Computed values

Formula, Symmetry, Functional, Result
PuMnBe2H8, P-31m, r2SCAN meta-GGA, electron mass (in the ab plane) 39 m_e; electron mass (along c) 7.7 m_e
triclinic C32H24Br4N8O10Zn, No. 2, r2SCAN+rVV10, mean Bader basin volume (Zn) 9.0 Å³; mean Bader basin volume (C) 9.2 Å³; mean Bader basin volume (O) 16.5 Å³; mean Bader basin volume (N) 14.1 Å³; mean Bader basin volume (H) 4.6 Å³; mean Bader basin volume (Br) 33.5 Å³
hexagonal Ir3DyB2, No. 191, r2SCAN meta-GGA, unscreened plasma energy of free electrons 4.40 eV; least unscreened plasma energy over polarisations 3.36 eV; lowest plasmon 21.81 eV; sunlight absorbed by an opaque piece 44 %; daylight through a 10 nm film 22 %; width of hyperbolic range 0.00 eV
Ti3Sn5S12, Pm, r2SCAN+rVV10, shear modulus 21.4 GPa; Young's modulus 53.4 GPa; Poisson ratio 0.25; density 4.22 g/cm³; hydrostatic bulk modulus 32.8 GPa; universal anisotropy index 1.3